Simulation summary

rhombohedral Ti₃Si₄C₇ (R3m, No. 160), +2% biaxial strain in the (10-10) plane, other dimensions held; DFT (PBEsol) (remark: doubtful); static dielectric constant κ: 19.5